Q: What does HSEsol give for Zr2TiN4 [Pnma]?
A: The V/N is 11 Å3/atom.

Task: estimate the r²SCAN+rVV10 result for ordered Mg0.5Zn2.5As2 [I41cd, tetragonal].
Answer: formation energy per atom -0.3 eV per atom

Task: estimate the DFT-r2SCAN result for the (10-16) face of Bi2Mn3Sb [P63/mmc, hexagonal].
Answer: WF 4.3 eV

Task: estimate the phonons alone in r²SCAN, at 300 K result for NbZrYB6 [R3m, rhombohedral].
Answer: electronic mean free path ℓ at room temperature calculated with r²SCAN 35.0 nm

Q: What does DFT-r2SCAN give for Cd4Mg2LuLiTe8 [P3m1, trigonal]?
A: The shear elastic modulus is 12 GPa and the Young's modulus is 31 GPa.

Task: estimate the DFT-r2SCAN result for the (010) face of Ga3Ni2Ca3 [Cmcm, orthorhombic] (no spin).
Answer: WF 2.4 eV

Task: estimate the DFT-r2SCAN result for TiSc3N4 [Cmmm, orthorhombic].
Answer: minimum over directions of the phonon-limited resistivity ρ at room temperature (r2SCAN, with SOC correction if any) 13.56 micro-ohm cm

Task: estimate the DFT-HSE06 result for Ag2NOF7 [C2, monoclinic].
Answer: computed direct gap E_g^dir 3.43 eV

Task: estimate the DFT-r2SCAN result for ZrTa2C3 [Immm].
Answer: spread of SC gap Δ(k) over the FS, r2SCAN 30 %, ξ_0 (clean limit, r2SCAN) 102 nm, defect-free London length λ_L with the r2SCAN functional 38 nm, λ_ep⟨(ħω)²⟩ with the r²SCAN functional 1228 meV² and ω_log (r2SCAN) 24.5 meV

Q: What does DFT-r2SCAN give for the (100) face of beta-B2O3 [Cmc21, orthorhombic]?
A: The surface energy γ is 0.8 J/m².
Experiment gives B2O3 (phase not stated) a mean surface energy of 0.096 J/m² (solid).

Q: What does DFT-HSE06 give for FeTlOF2 [P4/mmm, tetragonal] (carriers: holes) (remark: without spin-orbit coupling)?
A: The minimum effective mass of holes over all directions at the HSE06 level is 0.84 m_e, the largest eigenvalue of the HSE06 hole effective mass tensor is 5.60 m_e, the assured DOS mass m_d* for holes from HSE06 is 3.60 m_e, the HSE06 hole complexity factor is 5.3, the assured hole complexity factor calculated with the HSE06 hybrid functional is 5.3 and the HSE06 minimum direct VB1–VB2 splitting near the VBM is 0.00 eV.

Q: What does r²SCAN+rVV10 give for CuAsTe2 [C2/m, monoclinic]?
A: The density ρ is 6.04 g/cm3 and the cohesive energy per atom is 3.02 eV per atom.

Q: What does AMSET without the carriers' screening of phonons (r²SCAN's bands fitted to HSE06's, with spin-orbit coupling) give for ZnAg2SiTe4 [I-4, tetragonal] (temperature: 300, bands: hse06, carriers: electrons, doping: 19)?
A: The Seebeck coefficient calculated with AMSET at room temperature and an electron concentration of 10¹⁹ cm⁻³ is -205 μV K⁻¹, the n-type PF_max at room temperature calculated with AMSET is 11.3 μW/(cm K²), the maximum n-type power factor along the best axis at room temperature (AMSET) is 12.9 μW/(cm K²), the best-to-worst-axis S²σ ratio at room temperature from AMSET, at the electron concentration that maximizes the best-axis S²σ is 1.6 and the peak n-type ZT at room temperature with an assumed lattice thermal conductivity is 0.28.

Task: estimate the DFT-HSE06 result for AuSbTe [P212121].
Answer: computed direct gap E_g^dir 0.59 eV

Q: What does a learned potential, on a structure that the potential relaxed and DFT didn't give for Co11Hf2 [R-3m, rhombohedral]?
A: The V_MLIP (MLIP-relaxed geometry, not DFT-relaxed) is 12.55 Å3/atom, the energy of formation ΔE_f from a machine-learned interatomic potential at the geometry optimized with that potential rather than DFT is -0.042 eV per atom and the MLIP energy above competing phases (MLIP-relaxed structure, no DFT relaxation) is 137 meV atom⁻¹.

Q: What does DFT-HSE06 give for CdCs2GeTe4 [Fddd, orthorhombic]?
A: The computed direct gap E_g^dir is 1.59 eV and the computed band-gap energy (incl. SOC) is 1.36 eV.